First-principles data

LaPt2Ga (No. 62) | r²SCAN | d_NN(Pt–Ga) 2.48 angstrom | d_NN(La–Pt) 3.06 angstrom
Ba3Zr2S7 (Cmmm) | r2SCAN+rVV10 | d_NN(Zr–S) 2.45 angstrom | d_NN(Ba–S) 3.28 angstrom
MgPt2Si2 (No. 12) | r²SCAN | Si–Si nearest-neighbor distance 2.41 angstrom | d_NN(Pt–Si) 2.44 angstrom | d_NN(Mg–Pt) 2.80 angstrom
PrNdGeI2 (P3m1) | r2SCAN+rVV10 | d_NN(Nd–Ge) 3.00 angstrom | d_NN(Pr–Ge) 3.02 angstrom | d_NN(Nd–I) 3.24 angstrom | d_NN(Pr–I) 3.26 angstrom
NaLiMgF4 (Imma) | r²SCAN | d_NN(Mg–F) 1.96 angstrom | d_NN(Li–F) 2.04 angstrom | d_NN(Na–F) 2.13 angstrom
Sr2CaPt4Sn3 (P-4m2) | r²SCAN | d_NN(Pt–Sn) 2.63 angstrom | d_NN(Ca–Pt) 2.81 angstrom | d_NN(Sr–Pt) 3.46 angstrom
Fe4Ni (No. 87) | r²SCAN | Fe–Fe nearest-neighbor distance 2.47 angstrom | d_NN(Fe–Ni) 2.47 angstrom
Pd5Pt2Au2 (No. 2) | r²SCAN | d_NN(Pd–Pt) 2.75 angstrom | Pd–Pd nearest-neighbor distance 2.77 angstrom | d_NN(Pd–Au) 2.80 angstrom
CaCu2In4 (No. 62) | r²SCAN | d_NN(Cu–In) 2.70 angstrom | d_NN(Ca–In) 3.21 angstrom
Sc2Mn4Si5 (No. 72) | r²SCAN | Si–Si nearest-neighbor distance 2.39 angstrom | d_NN(Mn–Si) 2.42 angstrom | d_NN(Sc–Si) 2.64 angstrom
Hf2ZrAu6 (No. 12) | r²SCAN | Au–Au nearest-neighbor distance 2.87 angstrom | d_NN(Hf–Au) 2.87 angstrom | d_NN(Zr–Au) 2.87 angstrom
SrCoZn11 (No. 12) | r²SCAN | d_NN(Co–Zn) 2.49 angstrom | Zn–Zn nearest-neighbor distance 2.49 angstrom | d_NN(Sr–Zn) 3.20 angstrom
C18H13BrN2O2 (Pc) | r2SCAN+rVV10 | d_NN(C–Br) 1.90 angstrom
K2BaBe2F8 (No. 166) | r²SCAN | d_NN(Be–F) 1.55 angstrom | d_NN(Ba–F) 2.66 angstrom | d_NN(K–F) 2.72 angstrom
K2NpI4Cl2 (No. 12) | r2SCAN+U | d_NN(Np–Cl) 2.59 angstrom | d_NN(Np–I) 3.01 angstrom | d_NN(K–Cl) 3.19 angstrom
KCdSb (No. 129) | r2SCAN+rVV10 | d_NN(Cd–Sb) 2.96 angstrom | d_NN(K–Sb) 3.55 angstrom
C9H5ClN2O2 (No. 2) | r2SCAN+rVV10 | d_NN(C–H) 1.08 angstrom | d_NN(C–N) 1.30 angstrom | C–C nearest-neighbor distance 1.35 angstrom | d_NN(C–O) 1.35 angstrom | d_NN(C–Cl) 1.73 angstrom
SrRh4Ga6 (No. 187) | r²SCAN | d_NN(Rh–Ga) 2.55 angstrom | d_NN(Sr–Ga) 3.18 angstrom
Ti3Fe2Ga3 (No. 189) | r²SCAN | d_NN(Ti–Fe) 2.51 angstrom | d_NN(Fe–Ga) 2.60 angstrom
EuMgF4 (No. 63) | r²SCAN | d_NN(Mg–F) 1.91 angstrom | d_NN(Eu–F) 2.49 angstrom
Y3RuBi (No. 11) | r2SCAN+rVV10 | d_NN(Y–Ru) 2.69 angstrom | d_NN(Y–Bi) 3.21 angstrom
CdS (No. 59) | r2SCAN+rVV10 | d_NN(Cd–S) 2.50 angstrom
PuTcF7 (No. 4) | r²SCAN | d_NN(Tc–F) 1.93 angstrom | d_NN(Pu–F) 2.27 angstrom
Mg3AgIn2 (No. 123) | r²SCAN | d_NN(Mg–Ag) 2.86 angstrom | d_NN(Mg–In) 3.12 angstrom
PaCo2Ir (P4/mmm) | r²SCAN | d_NN(Co–Ir) 2.76 angstrom | d_NN(Pa–Co) 2.76 angstrom
TiCoIrPt (No. 47) | r²SCAN | d_NN(Co–Pt) 2.67 angstrom | d_NN(Ti–Ir) 2.67 angstrom
La2AuGa10 (No. 139) | r²SCAN | Ga–Ga nearest-neighbor distance 2.45 angstrom | d_NN(Au–Ga) 2.63 angstrom | d_NN(La–Ga) 3.31 angstrom
PrYCu2O4 (No. 164) | r²SCAN | d_NN(Cu–O) 1.80 angstrom | d_NN(Y–O) 2.32 angstrom | d_NN(Pr–O) 2.39 angstrom
AgPdF6 (No. 9) | r²SCAN | d_NN(Pd–F) 1.89 angstrom | d_NN(Ag–F) 2.08 angstrom
Rb2CuScBr6 (No. 225) | r2SCAN+rVV10 | d_NN(Cu–Br) 2.63 angstrom | d_NN(Sc–Br) 2.64 angstrom | d_NN(Rb–Br) 3.73 angstrom
Rb3As2 (C2/c) | r2SCAN+rVV10 | As–As nearest-neighbor distance 2.40 angstrom | d_NN(Rb–As) 3.46 angstrom | Rb–Rb nearest-neighbor distance 3.60 angstrom
LaHf4N6 (Cmcm) | r²SCAN | d_NN(Hf–N) 2.04 angstrom | d_NN(La–N) 2.46 angstrom